Measurements on MgO (Fm-3m) find a refractive index of 1.7 (at 2200 nm, 298 K). Measurements on MgO (rocksalt, Fm-3m) find an exciton binding energy of 140 meV. When magnesium oxide (#136) is calculated with HSE06+BSE, the exciton binding energy (lowest direct state) is 0.624 eV and the refractive index at 589 nm including excitonic effects is 1.781.
We ran HSE06+BSE on lithium zirconate (#15) and found that its exciton binding energy (lowest direct state) is 1.317 eV, its lowest bright exciton energy is 5.067 eV and its refractive index at 589 nm including excitonic effects is 1.941.
Experimentally, CO2 (solid, Pa-3) has a refractive index of 1.41 (at 589 nm). We ran HSE06+BSE on α-cristobalite-like carbon dioxide (#92) and found that its exciton binding energy (lowest direct state) is 0.940 eV, its lowest bright exciton energy is 8.078 eV and its refractive index at 589 nm including excitonic effects is 1.827.
We ran HSE06+BSE on MgV2O6 (C2/m) and found that its exciton binding energy (lowest direct state) is 1.743 eV and its lowest bright exciton energy is 2.555 eV.
We ran HSE06+BSE on AgGeTaO5 (#15) and found that its exciton binding energy (lowest direct state) is 0.522 eV and its refractive index at 589 nm including excitonic effects is 2.089.
When Rb2PbF2Cl2 (I4/mmm) (on the lattice of Cs2PbF2Cl2) is calculated with HSE06+BSE, the exciton binding energy (lowest direct state) is 0.918 eV, the lowest bright exciton energy is 3.711 eV and the refractive index at 589 nm including excitonic effects is 1.861.
Measurements on CaF2 (Fm-3m) find an exciton binding energy of 1 eV (single crystal, from exciton peak to conduction band bottom, spectra accuracy about 0.6 eV, X-ray emission/quantum yield spectra). We ran HSE06+BSE on cotunnite-type calcium fluoride (remark: doubtful: differences from other cells or methods may come from unequal k-meshes, smearings or other settings) and found that its exciton binding energy (lowest direct state) is 1.545 eV and its lowest bright exciton energy is 8.314 eV.
When LiAuMoO4 (I-4) is calculated with HSE06+BSE, the exciton binding energy (lowest direct state) is 0.986 eV and the lowest bright exciton energy is 2.467 eV.
We ran G0W0+BSE on PbMgF6 (#148) and found that its exciton binding energy (lowest direct state) is 2.624 eV, its lowest bright exciton energy is 5.143 eV and its refractive index at 589 nm including excitonic effects is 1.490.
When ScNbO4 (P2/c) (on the lattice of AlNbO4) is calculated with HSE06+BSE, the exciton binding energy (lowest direct state) is 0.566 eV and the refractive index at 589 nm including excitonic effects is 2.322.
We ran G0W0+BSE on RbK2ReO4 (I-4) (at 10 GPa) and found that its exciton binding energy (lowest direct state) is 2.551 eV and its lowest bright exciton energy is 3.601 eV.
When BaTiF6 (R-3m) (+1.2% uniaxial strain along [11-20]) is calculated with G0W0+BSE, the exciton binding energy (lowest direct state) is 3.042 eV, the lowest bright exciton energy is 6.259 eV and the refractive index at 589 nm including excitonic effects is 1.607.
In experiments on ZnCl2 (I-42d), the refractive index is 1.713 (α, at 589 nm, higher of two principal indices). We ran HSE06+BSE on ZnCl2 (I-42d) and found that its exciton binding energy (lowest direct state) is 0.811 eV, its lowest bright exciton energy is 4.937 eV and its refractive index at 589 nm including excitonic effects is 1.856.
When CsK2TlF4 (Cm) is calculated with HSE06+BSE, the exciton binding energy (lowest direct state) is 1.358 eV, the lowest bright exciton energy is 4.002 eV and the refractive index at 589 nm including excitonic effects is 1.794.
When MoInO4F (#12) (ε_[001] = +3%, uniaxial) is calculated with HSE06+BSE (remark: doubtful: the k-points may have missed a band edge, or a crossing of bands), the exciton binding energy (lowest direct state) is 2.207 eV.
When unstrained KNbO3 (Amm2) is measured, the refractive index is 2.3. When orthorhombic potassium niobate (+2.4% biaxial strain parallel to (001)) is calculated with HSE06+BSE, the exciton binding energy (lowest direct state) is 0.538 eV, the lowest bright exciton energy is 3.753 eV and the refractive index at 589 nm including excitonic effects is 2.372.